First-principles data

Task: estimate the rev-vdW-DF2 result for the reaction Al(CH3CH(CH2)CH3)3(g) + CoCp(CO)2(g) → CoAl(s) + CpH(g) + CH3CH(CH3)CH3(g) + 2 CH3C(CH2)CH3(g) + 2 CO(g) (remark: this method missed its lab check, putting depositions too far uphill).
Answer: reaction energy without zero-point or thermal corrections 1.22 eV, ΔG at 200 °C with each gas at 1 bar -1.84 eV, ΔG at 300 °C with each gas at 1 bar -2.43 eV and ΔG at 400 °C with each gas at 1 bar -3.00 eV

Q: What does rev-vdW-DF2 give for the reaction ScBr* → Sc* + Br* on Al/Sc-terminated Al3Sc(111) precovered with 12.1 N per nm² (1.16 nm² cell) (remark: this method missed its lab check on clean surfaces' barriers; the surface itself rearranges; the layer rearranges into a higher form than its reference, and a lower one may exist; the layer rearranges into a lower form than its reference; an adsorbed state may be short-lived; the layer has a lower arrangement that the search missed; the barrier may be too high, as the path starts above the reactants' lowest state; the saddle has no imaginary mode on a rigid slab; may include a further rebuilding of the surface)?
A: The Ea of the reverse step, with the products adsorbed apart as the reference is 0.64 eV.

Task: estimate the scalar-relativistic ωB97M-V result for the Cl + Sr system (two neutral atoms in free space) (lowest electronic state found, head-on collision, by centre-of-mass energy) (remark: not checked against measurements).
Answer: distance of closest approach at 1 eV 1.890 Å, distance of closest approach at 3 eV 1.814 Å, distance of closest approach at 10 eV 1.637 Å, distance of closest approach at 30 eV 1.384 Å, distance of closest approach at 100 eV 1.066 Å and distance of closest approach at 300 eV 0.794 Å

Task: estimate the rev-vdW-DF2//PBE0-D3(BJ) result for the gas-phase reaction AlH(CH3)I → Al(CH3)I + H (remark: not checked against measurements).
Answer: ΔHr(T = 298 K) 333.3 kJ mol⁻¹